bare Ru(0001), reaction Hf(NMe2)4 → C8H23HfN4* + H* (by C-H scission; Hf(NMe2)4 = tetrakis(dimethylamido)hafnium) at a full inhibitor layer of C6H6 (bound by C6H6 → C6H6*; 2.5 per nm²), less one molecule per cell,, 1.57 nm² cell, gas at 10 Pa
functional: transition-state theory on r²SCAN+rVV10
remark: not checked against measurements; an unconfirmed saddle; assumes that the H is carried off; no path to this product was searched; the inhibitors move aside, over an unknown barrier; with estimated vibrations
log10(r_net / s⁻¹) per site at 150 °C, competing reactions neglected: -0.9
log10(r_net / s⁻¹) per site at 250 °C, competing reactions neglected: -2.0
log10(r_net / s⁻¹) per site at 350 °C, competing reactions neglected: -2.7

α-cristobalite SiO2(101) with 4.9 Q³ silanols per nm², reaction O-H* + MoCl5 → O-MoCl4* + HCl, 1.63 nm² supercell, gas pressure 10 Pa
functional: transition-state theory on r²SCAN+rVV10
remark: this method missed its lab check on sticking probabilities; a higher saddle may lie on the way; includes a surface proton's move
log10(r_net / s⁻¹) per site at 150 °C, competing reactions neglected: 4.2
log10(r_net / s⁻¹) per site at 250 °C, competing reactions neglected: 4.1
log10(r_net / s⁻¹) per site at 350 °C, competing reactions neglected: 4.1
log10(r_net / s⁻¹) per site at 450 °C, competing reactions neglected: 4.0

a-Si3N4 with an areal density of 4.3 per nm² for NH2 and 4.3 per nm² for NH, reaction [C2H3O2]* + Ru(EtCp)2 → EtCp* + [C2H3O2]Ru(EtCp) (Ru(EtCp)2 = bis(ethylcyclopentadienyl)ruthenium) at a full inhibitor layer of acetic acid (bound by AcOH + NH2* → C2H3O2* + NH3; 4.3 per nm²), 1.16 nm² supercell, gas pressure 10 Pa
functional: transition-state theory on r²SCAN+rVV10
remark: not checked against measurements; from a constrained structure, not a true saddle; its edge-sharing tetrahedra may be unusually reactive; one patch of a glass that a learned potential made; the final products' energy is unknown; the slab has a lower form; with estimated vibrations
log10(r_net / s⁻¹) per site at 150 °C, competing reactions neglected: -62.3
log10(r_net / s⁻¹) per site at 250 °C, competing reactions neglected: -50.7
log10(r_net / s⁻¹) per site at 350 °C, competing reactions neglected: -42.7

amorphous Al2O3 with 7.2×10¹⁴ OH/cm², reaction O-[C3H9Si]* + MoO2Cl2 → O-MoOCl2(O[C3H9Si])* at a full inhibitor layer of (diethylamino)trimethylsilane (bound by SiMe3(NEt2) + H* → SiC3H9* + C4H11N; 2.7 per nm²), 1.11 nm² supercell, gas pressure 10 Pa
functional: transition-state theory on HSE06-D3(BJ)//r²SCAN+rVV10
remark: not checked against measurements; one patch of a glass that a learned potential made; the product can fall back, so it assumes a further step that takes 1 s; the slab has a lower form; with estimated vibrations
log10(r_net / s⁻¹) per site at 250 °C, competing reactions neglected: -9.2
log10(r_net / s⁻¹) per site at 400 °C, competing reactions neglected: -9.8
log10(r_net / s⁻¹) per site at 550 °C, competing reactions neglected: -10.6

pristine W(110), reaction [C5H14NSi]* + HfCl4 → Cl* + [C5H14NSi]HfCl3* at a full inhibitor layer of (dimethylamino)trimethylsilane (bound by SiMe3(NMe2) → SiC5H14N* + ½ H2; 2.0 per nm²), 1.48 nm² supercell, gas pressure 10 Pa
functional: transition-state theory on rev-vdW-DF2//r²SCAN+rVV10
remark: not checked against measurements; from a constrained structure, not a true saddle; the top may be a constrained point on the way into the layer; with estimated vibrations
log10(r_net / s⁻¹) per site at 150 °C, competing reactions neglected: -7.0
log10(r_net / s⁻¹) per site at 250 °C, competing reactions neglected: -5.8
log10(r_net / s⁻¹) per site at 350 °C, competing reactions neglected: -4.9

bare Cu(111), reaction RuCp2 → C10H9Ru* + H* (by C-H scission; RuCp2 = bis(cyclopentadienyl)ruthenium) at a full inhibitor layer of acetylacetone (enol) (bound by Hacac → C5H7O2* + ½ H2; 2.7 per nm²), 1.48 nm² cell, gas at 10 Pa
functional: transition-state theory on optB88-vdW//r²SCAN+rVV10
remark: not checked against measurements; assumes that the H is carried off; the inhibitors move aside, over an unknown barrier; with estimated vibrations
log10(r_net / s⁻¹) per site at 150 °C, competing reactions neglected: -11.0
log10(r_net / s⁻¹) per site at 250 °C, competing reactions neglected: -8.8
log10(r_net / s⁻¹) per site at 350 °C, competing reactions neglected: -7.3